## LaScAl<sub>4</sub> in F-43m, (1,1) superlattice
SevenNet-0 (machine-learned potential) results
bulk modulus: 78 GPa

## ScTlCu2O4 in P-3m1, 1 + 1 superlattice
MACE-MPA-0 (machine-learned potential) results
bulk modulus: 114 GPa

## MgZnC in F-43m, 1 + 1 superlattice
DFT-PBEsol results
bulk modulus: 120 GPa

## CuSiAsS in R3m
MACE-MPA-0 (machine-learned potential) results
bulk modulus: 67 GPa

## ZrTiTa<sub>2</sub>V<sub>4</sub>Ge<sub>4</sub> in Pmm2, (1,1) superlattice
PET-OMat-S (machine-learned potential) results
bulk modulus: 168 GPa

## SrCaO<sub>2</sub> in R-3m, (2,2) superlattice
MACE-MPA-0+D3(BJ) (machine-learned potential) results
bulk modulus: 100 GPa

## Ti<sub>2</sub>AlInN in P2/c, (2,2) superlattice
PET-OMat-S (machine-learned potential) results
bulk modulus: 104 GPa

## MoWFe<sub>6</sub> in C2/m, (2,2) superlattice
EAM (force field) results
bulk modulus: 208 GPa